Simulation summary

At the hybrid DFT (HSE06) level, a Ge_Zr-Hf_Zr pair in monoclinic ZrO2 in P2_1/c (charge -1, spin 1/2, about C1 symmetry, nucleus: O with 1 Ge at 1.84 Å, 1 Zr at 2.07 Å and 1 Hf at 2.15 Å, 1.84 Å from the atom with the most spin) (remark: this charge is never the stable one) shows an isotropic ¹⁷O hyperfine constant A_iso of -49.1 MHz, a ¹⁷O dipolar hyperfine coupling T (A∥ = a_iso + 2T) of -13.3 MHz, a ¹⁷O quadrupole coupling constant of -3.87 MHz, an asymmetry of the EFG tensor of 0.40, a N↑ − N↓ in the atom's Voronoi cell of 0.077 electrons and a s-orbital spin population in the atom's PAW sphere of 0.006 electrons. At the r2SCAN on HSE06 geometries level, a La_Al-Zr_Al pair in corundum (Al2O3) (charge 0, spin 1/2, about C3 symmetry, nucleus: O with 2 Al at 1.83 Å, 1 Zr at 2.13 Å and 1 La at 2.48 Å, 2.13 Å from the atom with the most spin, mean of 3 alike) (remark: in a test radical the isotropic part was over 25% off the all-electron value) shows an isotropic ¹⁷O hyperfine constant A_iso of -4.22 MHz and a ¹⁷O dipolar hyperfine coupling T (A∥ = a_iso + 2T) of -3.69 MHz. At the PBEsol on HSE06 geometries level, a V_O-V_Y pair in cubic Y2O3 in Ia-3 (charge 0, spin 1/2, on the Y site with 6 O at a mean 2.28 Å, about C1 symmetry, nucleus: O with 3 Y at 2.12 to 2.22 Å, 3.28 Å from the atom with the most spin) (remark: this charge is never the stable one) shows an isotropic ¹⁷O hyperfine constant A_iso of -3.51 MHz, a ¹⁷O dipolar hyperfine coupling T (A∥ = a_iso + 2T) of -10.0 MHz and a N↑ − N↓ in the atom's Voronoi cell of 0.069 electrons. At the DD-PBE0 on HSE06 geometries level, a Cl_O-Mg_Ga pair in monoclinic Ga2O3 (charge +1, spin 1/2, on the O site with 3 Ga at a mean 1.91 Å and the Ga site with 6 O at a mean 2.00 Å, about C1 symmetry, nucleus: O with 2 Ga at 1.92 to 2.09 Å and 1 Mg at 2.17 Å, with the most spin) shows an isotropic ¹⁷O hyperfine constant A_iso of -53.8 MHz, a ¹⁷O dipolar hyperfine coupling T (A∥ = a_iso + 2T) of -131 MHz, a ¹⁷O quadrupole coupling constant of -14.2 MHz and a N↑ − N↓ in the atom's Voronoi cell of 0.887 electrons.